DFT results

Compound; Symmetry; System; Theory; Remark; Work function Φ [eV]
(001)-oriented Sr8N4O surface; F-43m; 5.4 Å thick film; mBEEF; doubtful; 2.61
HfAuCuIn intermetallic; F-43m; (110) slab, 6.9 Å thick film; DFT-PBEsol; -; 4.59
Rh3Cu4 intermetallic; I4/mmm; (110) slab, 9.4 Å thick film; DFT-PBEsol; -; 5.06
V5Cr intermetallic; Cmmm; (100) slab, 4.1 Å thick film; DFT-r2SCAN; -; 4.53
BaFeP (barium iron phosphide); P4/nmm; (100) slab, 9.5 Å thick film; DFT-r2SCAN; -; 2.65
MgSc2B6 (magnesium scandium boride); -; thin film exposing the (10-10) face, ~14 Å thick ({11-20} of the parent hexagonal lattice), outermost Sc replaced by Zr; DFT (LDA); -; 4.13
Cr3C2 (chromium carbide); Cmcm; (110) slab, 5.3 Å thick film; DFT-PBEsol; -; 4.41
Ta2WMo6 intermetallic; -; thin film exposing the (100) face, roughly 12 angstroms thick, using the ordered phase's crystallographic axes, outermost molybdenum atoms replaced by niobium; HISS+SOC; -; 3.50
Au2AgZn4 intermetallic; R-3m; (0001) slab, 6.9 Å thick film; r²SCAN+SOC; doubtful; 4.16
(100)-oriented Sc5SiTe4 surface; I4/m; 18.2 Å thick film; DFT-r2SCAN; -; 3.21
Au2Cu3 intermetallic; -; thin film exposing the (001) face, about 15 Å thick, with silver in place of the outermost gold; MS0; -; 4.20
CoCu5Sn6; R-3; (11-20) surface, 3.5 Å film; DFT-HSE06; doubtful; 4.32
Ni5Si; -; (010) film, about 11 Å thick, with Pt for the outermost Ni; DFT-PBEsol; -; 5.31
(110)-oriented Heusler NbNi2Sn surface; -; 10.8 Å thick film; DFT-r2SCAN; -; 4.62
SbSe2; -; Bi_{Sb} in a sheet, 1 out of 12; DFT-r2SCAN; -; 5.45
Ag2Cu7Al3 intermetallic; Imm2; (010) slab, 5.5 Å thick film; DFT-HSE06; -; 4.31
Ti3Fe2Pd intermetallic; P4/mmm; (110) slab, 6.1 Å thick film; DFT-r2SCAN; -; 4.43
Co3Ga intermetallic; -; thin film exposing the (100) face, around 7 Å in thickness; v2-sregTM; -; 4.60
Cu3Sn intermetallic; I4/mmm; (100) slab, 7.7 Å thick film; DFT-PBEsol; -; 4.58
MoVSe2Te2; Pm; sheet, 3 layers; optB86b-vdW; doubtful; 5.55
CuAl5 intermetallic; -; thin film exposing the (110) face, slab thickness ca. 9 Å, Miller indices {111} referred to the underlying cubic lattice; HSEsol; -; 3.92
LaNiCuSi2 (lanthanum nickel copper silicide); -; thin film exposing the (100) face, roughly 8 angstroms thick, using the ordered phase's crystallographic axes, outermost copper atoms replaced by gold; DFT-PBEsol; -; 4.00
ZrNb2C2; Immm; (100) surface, 4.8 Å film; r²SCAN+SOC; -; 3.43
WRu3 intermetallic; I4/mmm; (100) slab, 3.8 Å thick film; DFT-PBEsol; -; 4.70
Nb2RhS6; C2/m; sheet, 2 layers; r²SCAN+D3(BJ); doubtful; 6.13
Sc2Zn2Sn intermetallic; -; thin film exposing the (100) face, roughly 10 angstroms thick, using the ordered phase's crystallographic axes, outermost scandium atoms replaced by lutetium; DFT-r2SCAN; -; 3.47
La2AlSi (lanthanum aluminum silicide); P21/m; (100) slab, 11.7 Å thick film; OFR2; -; 3.50
VW8Mo4 intermetallic; R-3m; (10-11) slab, 7.6 Å thick film; DFT-HSE06; -; 4.22
RuRh3 intermetallic; Pm-3m; (111) slab, 8.7 Å thick film; mBEEF; -; 5.10
Mg4PdAu2 intermetallic; R-3m; (0001) slab, 21.9 Å thick film; SOGGA; -; 3.42
Sc3Ir2Ga4; -; (001) film, about 14 Å thick (on the ordered crystal's own axes), with Al for the outermost Ga; DFT-HSE06; -; 4.30
Ba2Sr2Ca3 intermetallic; P-1; (001) slab, 17.4 Å thick film; SOGGA; -; 2.61